Calculated properties

compound	system	method	remark	result
thermal ALD of NiSi on Ni/Si-terminated NiSi(010) (axes b < a < c) from Ni(CH2CHCH2)Cp, then SiH4, then H2	doses: 10 Pa for 2 s then 100 Pa for 10 s then 100 Pa for 10 s, with 5 s purges	a mean-field microkinetic model on RPBE//rev-vdW-DF2 (worse than guessing on published processes)	this model missed its lab check; growth from the precursor alone may be false; the precursor already loosens a ligand as it lands; the model has no sink for the precursor's carbon, so any that stays limits growth; saturation is unsure, as dense layers rebuild the surface; self-limited growth, off the film's composition, with solid SiC favoured	net growth per cycle of nickel at a deposition temperature of 200 °C 2.7 atoms/nm²; net growth per cycle of silicon at a deposition temperature of 200 °C 5.4 atoms/nm²; net growth per cycle of nickel at a deposition temperature of 300 °C 3.3 atoms/nm²; net growth per cycle of silicon at a deposition temperature of 300 °C 6.7 atoms/nm²
Ni on Ni(111) by thermal ALD, Ni(Me-amd)2/N2O	doses: 10 Pa for 2 s then 100 Pa for 10 s, with 5 s purges, Me-amd: N,N'-dimethylacetamidinate	a mean-field microkinetic model on rev-vdW-DF2 (worse than guessing on published processes)	this model missed its lab check; may miss an oxide, with no Hubbard U; the model has no sink for the precursor's carbon, so any that stays limits growth; self-limited growth, with solid C favoured; not yet steady	net growth per cycle of nickel at a deposition temperature of 200 °C 0.65 atoms/nm²